Computed values

DFT-r2SCAN gives PaPd₆Cu [#123] a density of electronic states at εF of 0.27 per eV per atom. DFT-r2SCAN predicts that Na₃PaNp₂S₆ [#12] has a density of electronic states at εF of 0.41 per eV per atom. DFT-r2SCAN gives Mg5Ga3 [Fmmm] a density of electronic states at εF of 0.35 per eV per atom. DFT-r2SCAN predicts that Ca₂Pd₅Zn₂Bi [#127] has a density of electronic states at εF of 0.21 per eV per atom. DFT-r2SCAN gives Mg₂Ir₂In [#71] a density of electronic states at εF of 0.32 per eV per atom. DFT-r2SCAN predicts that RbTi5Se8 [C2/m] has a density of electronic states at εF of 0.40 per eV per atom. DFT-r2SCAN gives BaAuGa₂Ge [#99] a density of electronic states at εF of 0.36 per eV per atom. r2SCAN+U+rVV10 gives KAg₂MoCl₈ [#2] a density of electronic states at εF of 0.11 per eV per atom.